Computed values

With DFT (r2SCAN), we obtain for Nb-site Ti (TiNb) in tetragonal NbW₃ [P4₂/mmc, No. 131] (substitution level 1/8) a lattice parameter a of 5.114 Å, a c lattice constant of 5.054 Å, a mean distance between the dopant and its 14 nearest neighbours of 2.953 Å and an atomic volume change ΔΩ/Ω0 of -0.337 %.
With DFT (r2SCAN), we obtain for Co-site Ir (IrCo) in tetragonal Ti₄Co [I4/m, No. 87] (substitution level 1/5) a lattice parameter a of 7.101 Å, a c lattice constant of 3.065 Å, a mean distance between the dopant and its 8 nearest neighbours of 2.642 Å and an atomic volume change ΔΩ/Ω0 of 1.043 %.
With r²SCAN+D3(BJ), we obtain for hexagonal Nb₂SSe₃ [P6̄m2, No. 187] a lattice parameter a of 3.427 Å and a c lattice constant of 25.48 Å.
With r²SCAN+rVV10, we obtain for 1T-titanium disulfide a lattice parameter a of 3.410 Å and a c lattice constant of 5.743 Å. Measurements on it find a = 3.405 Å (CdI2 type).
Calculations on In5P4Sb [I-4m2] with DFT (r2SCAN) yield a lattice parameter a of 4.270 Å and a c lattice constant of 30.12 Å.
Calculations on hexagonal TaCo₃ [P6₃/mmc, No. 194] with DFT (r2SCAN) yield a lattice parameter a of 5.114 Å and a c lattice constant of 4.115 Å.
With DFT (r2SCAN), we obtain for monoclinic Ca₃La₃Pd₄ [C2, No. 5] a lattice parameter a of 11.21 Å, a lattice constant b of 11.48 Å and a c lattice constant of 4.165 Å.
With DFT (r2SCAN), we obtain for La-site Sr (SrLa) in orthorhombic LaScC [Pmmn, No. 59] (substitution level 1/12) a lattice parameter a of 3.576 Å, a lattice constant b of 4.623 Å, a c lattice constant of 8.546 Å, a mean distance between the dopant and its 2 nearest neighbours of 2.818 Å and an atomic volume change ΔΩ/Ω0 of 0.926 %.